crystal & symmetry & case & observed & method & result \\
\hline
hafnium telluride Hf4Te5 & Pmmn & - & - & r²SCAN+rVV10 & ρ 9.00 g/cm3; cohesive energy Ec 5.13 eV atom⁻¹; Fermi-level density of states 0.448 per eV per atom \\
Zn2SiO4 phase III & - & - & Zn2SiO4 (willemite, R-3): density 4 g/cm³ (specific gravity of mineral) & r²SCAN & ρ 4.27 g/cm3; E_compound − E_competing phases 14 meV/atom; cohesive energy Ec 4.96 eV atom⁻¹ \\
thorium nickel antimonide Th3Ni4Sb4 & I-42m & - & - & r²SCAN & ρ 8.75 g/cm3; cohesive energy Ec 4.89 eV atom⁻¹ \\
AgCo2O4 & P2/m & - & - & r²SCAN & ρ 5.78 g/cm3; E_compound − E_competing phases 38 meV/atom; cohesive energy Ec 4.40 eV atom⁻¹; Fermi-level density of states 0.28 per eV per atom \\
technetium cobalt germanide Tc5CoGe2 & Amm2 & - & - & r²SCAN & ρ 10.37 g/cm3; E_compound − E_competing phases 148 meV/atom; cohesive energy Ec 5.42 eV atom⁻¹; Fermi-level density of states 0.84 per eV per atom \\
UO6S & P2_1/c & - & UO6S (phase not stated): density 5.24 g/cm³ & r²SCAN+rVV10 & ρ 5.16 g/cm3; E_compound − E_competing phases 27 meV/atom; cohesive energy Ec 5.63 eV atom⁻¹ \\
La5Se4S4 & I-4 & - & - & r²SCAN+rVV10 & ρ 5.42 g/cm3; E_compound − E_competing phases 108 meV/atom; cohesive energy Ec 5.68 eV atom⁻¹; Fermi-level density of states 0.44 per eV per atom \\
tin vanadium iodide SnV2I6 & P-31m & - & - & r²SCAN+rVV10 & ρ 5.21 g/cm3; E_compound − E_competing phases 62 meV/atom; cohesive energy Ec 3.13 eV atom⁻¹ \\
RuTaO4 & Cmmm & - & - & r²SCAN & ρ 8.47 g/cm3; E_compound − E_competing phases 114 meV/atom; cohesive energy Ec 6.41 eV atom⁻¹; Fermi-level density of states 0.28 per eV per atom \\
K2Os2O9 & P-1 & - & - & r²SCAN+U & ρ 4.92 g/cm3; E_compound − E_competing phases -2 meV/atom \\
Zr2CuN2S2 & R3m & - & - & r²SCAN & ρ 5.15 g/cm3; E_compound − E_competing phases 102 meV/atom; cohesive energy Ec 5.79 eV atom⁻¹; Fermi-level density of states 0.40 per eV per atom \\
La4PdGa12 intermetallic & Im-3m & - & - & r²SCAN & ρ 7.06 g/cm3; E_compound − E_competing phases 94 meV/atom; cohesive energy Ec 3.80 eV atom⁻¹; Fermi-level density of states 0.26 per eV per atom \\
magnesium sulfide MgS & P6_3/mmc & - & MgS (Fm-3m): cohesive energy 739 kJ/mol (heats of formation); MgS (cubic, Fm-3m): density 2.68 g/cm³ (298 K) & r²SCAN & ρ 2.65 g/cm3; E_compound − E_competing phases 15 meV/atom; cohesive energy Ec 3.99 eV atom⁻¹ \\
Ti2Fe4AlSb & P4/mmm & - & - & r²SCAN & ρ 7.69 g/cm3; E_compound − E_competing phases 80 meV/atom; cohesive energy Ec 4.50 eV atom⁻¹ \\
Na2HI & P3_121 & non-spin-polarized & - & r²SCAN+rVV10 & ρ 2.81 g/cm3; cohesive energy Ec 2.36 eV atom⁻¹ \\
potassium beryllium tin selenide K2BeSnSe4 & I-42m & - & - & r²SCAN+rVV10 & ρ 4.23 g/cm3; E_compound − E_competing phases 26 meV/atom; cohesive energy Ec 3.50 eV atom⁻¹ \\
Hf15N16 & R-3m & - & - & r²SCAN+rVV10 & ρ 13.32 g/cm3; E_compound − E_competing phases 50 meV/atom; cohesive energy Ec 7.66 eV atom⁻¹; Fermi-level density of states 0.10 per eV per atom \\
InCdBaLiSe4 & I-4 & - & - & r²SCAN & ρ 5.06 g/cm3; E_compound − E_competing phases 29 meV/atom; cohesive energy Ec 3.44 eV atom⁻¹ \\
AuCuGdGe24Si32P5 & P1 & - & - & r²SCAN & ρ 3.96 g/cm3; E_compound − E_competing phases 105 meV/atom; cohesive energy Ec 4.22 eV atom⁻¹ \\
WC-type TaC & P-6m2 & - & TaC (NaCl type, Fm-3m): cohesive energy 8.49 eV per atom; TaC (fcc, Fm-3m): density 14.48 g/cm³ & r²SCAN & ρ 13.87 g/cm3; cohesive energy Ec 8.05 eV atom⁻¹; Fermi-level density of states 0.379 per eV per atom \\
Fe2HfAl & Fm-3m & - & - & r²SCAN & ρ 9.16 g/cm3; E_compound − E_competing phases 156 meV/atom; cohesive energy Ec 4.99 eV atom⁻¹; Fermi-level density of states 0.90 per eV per atom \\
sodium manganese aluminum oxide NaMnAlO4 & Pmmn & - & - & r²SCAN & ρ 3.64 g/cm3; E_compound − E_competing phases -16 meV/atom; cohesive energy Ec 5.27 eV atom⁻¹ \\
Ta3Re2Au2 intermetallic & I4/mmm & - & - & r²SCAN & ρ 18.72 g/cm3; E_compound − E_competing phases 58 meV/atom; cohesive energy Ec 6.82 eV atom⁻¹; Fermi-level density of states 0.29 per eV per atom \\
TiSnWO7 & P21/c & - & - & r²SCAN+rVV10 & ρ 6.73 g/cm3; cohesive energy Ec 6.16 eV atom⁻¹ \\
indium zirconium nitride In2Zr9N9 & I4/mmm & non-spin-polarized & - & r²SCAN & ρ 6.98 g/cm3; cohesive energy Ec 6.64 eV atom⁻¹; Fermi-level density of states 0.312 per eV per atom \\
zinc tantalum oxide ZnTa2O6 & Pbcn & - & - & r²SCAN & ρ 8.49 g/cm3; E_compound − E_competing phases -17 meV/atom; cohesive energy Ec 6.62 eV atom⁻¹ \\
4H-GaAs & P6_3mc & - & GaAs (zincblende, F-43m): density 5.316 g/cm³ (300 K) & LDA & ρ 5.47 g/cm3 \\
defect chalcopyrite CdGa2S4 & I-4 & - & density 4.03 g/cm³ (defect chalcopyrite) & r²SCAN & ρ 3.95 g/cm3; E_compound − E_competing phases -30 meV/atom; cohesive energy Ec 3.48 eV atom⁻¹ \\
thallium bismuth titanium oxide TlBiTiO4 & P2_1/c & - & - & r²SCAN & ρ 8.11 g/cm3; E_compound − E_competing phases 25 meV/atom; cohesive energy Ec 4.95 eV atom⁻¹ \\
K2Pt4H & R3m & - & - & r²SCAN & ρ 11.70 g/cm3; cohesive energy Ec 4.08 eV atom⁻¹; Fermi-level density of states 0.283 per eV per atom \\
TiGeO4 & P2/c & - & - & r²SCAN & ρ 5.27 g/cm3; E_compound − E_competing phases 30 meV/atom; cohesive energy Ec 5.86 eV atom⁻¹ \\
Hf12Ti35Re intermetallic & Amm2 & - & - & r²SCAN & ρ 7.48 g/cm3; E_compound − E_competing phases 67 meV/atom; cohesive energy Ec 5.13 eV atom⁻¹; Fermi-level density of states 0.89 per eV per atom \\